Simulation summary

PET-OMAD-S (machine-learned potential) run on Sr2MgLi (P4mm) finished: formation energy = 0.00 eV per atom
PBEsol run on Ta2VN3 (P-62c) finished: bulk modulus = 314 GPa
r2SCAN run on ordered Mg0.25Zn0.75O (Pmmm) finished: density = 6.112 g/cm³, mean distance to the nearest neighbour = 2.120 Å, lattice constant a = 3.016 Å, lattice constant b = 4.254 Å, lattice constant c = 6.023 Å, mean distance from the Zn site to its 6 nearest neighbours = 2.135 Å
r2SCAN run on SrCaPbSnO6 (Pc) finished: mean electronic relative permittivity = 4.732, long-wavelength refractive index (mean over directions) = 2.175